delafossite CuInO2 [R-3m]
functional: r2SCAN
highest polar LO phonon frequency: 715 cm-1

monoclinic Dy₂O₂(SO₄) (dysprosium oxysulfate) [C2/c]
functional: r2SCAN
highest polar LO phonon frequency: 1240 cm-1

β-lead orthovanadate
functional: r2SCAN
highest polar LO phonon frequency: 916 cm-1

orthorhombic LaSeCl [Pnma]
functional: r²SCAN and r²SCAN+rVV10
highest polar LO phonon frequency: 261 cm-1

rhombohedral cobalt hexafluorozirconate
functional: r²SCAN+U and HSE06
highest polar LO phonon frequency: 644 cm-1

Ba3O2S [P-3m1]
functional: r2SCAN
highest polar LO phonon frequency: 363 cm-1

double perovskite barium indium tantalate
functional: r2SCAN
highest polar LO phonon frequency: 707 cm-1

monoclinic Pd(NO₃)₂ (palladium(II) nitrate) [P2₁/c]
functional: r²SCAN and r²SCAN+rVV10
highest polar LO phonon frequency: 1573 cm-1

orthorhombic SrYAgTeSe₂ [Cmcm]
functional: r²SCAN and r²SCAN+rVV10
highest polar LO phonon frequency: 211 cm-1

monoclinic Li₃Y(BO₃)₂ [P2₁/c]
functional: r2SCAN
highest polar LO phonon frequency: 1429 cm-1

GdCuOSe [P4/nmm]
functional: r²SCAN and HSE06
highest polar LO phonon frequency: 567 cm-1

rhombohedral Bi₆MnSe₁₀ [R3̄m]
functional: r²SCAN+rVV10 and PBEsol+U
highest polar LO phonon frequency: 186 cm-1

beta-barium tetraborate
functional: r2SCAN
highest polar LO phonon frequency: 1348 cm-1

monoclinic BaPO₃F (barium monofluorophosphate) [P2₁/c]
functional: r2SCAN
highest polar LO phonon frequency: 1220 cm-1

Ni(SO4)2 [C2/m]
functional: r²SCAN+U+rVV10 and PBEsol+U
highest polar LO phonon frequency: 1287 cm-1

alpha-triphosphorus pentanitride [C2/c]
functional: r2SCAN
highest polar LO phonon frequency: 1537 cm-1

cubic IrAsTe [P2₁3]
functional: r2SCAN
highest polar LO phonon frequency: 256 cm-1

rhombohedral gadolinium chromium borate
functional: r²SCAN+U and HSE06
highest polar LO phonon frequency: 1449 cm-1

orthorhombic BaSnOTe [Pnma]
functional: r²SCAN and r²SCAN+rVV10
highest polar LO phonon frequency: 576 cm-1

Li2MnSiO4 [Pmn21]
functional: r²SCAN+U and HSE06
highest polar LO phonon frequency: 1002 cm-1

tetragonal Ba₄As₂S [I4̄2d]
functional: r²SCAN and r²SCAN+rVV10
highest polar LO phonon frequency: 207 cm-1

orthorhombic Ag₂AlF₅ [Immm]
functional: r2SCAN
highest polar LO phonon frequency: 682 cm-1

half-Heusler HfCoBi
functional: r2SCAN
highest polar LO phonon frequency: 264 cm-1

orthorhombic SrGa₂Se₂S₂ [Cccm]
functional: r²SCAN and r²SCAN+rVV10
highest polar LO phonon frequency: 373 cm-1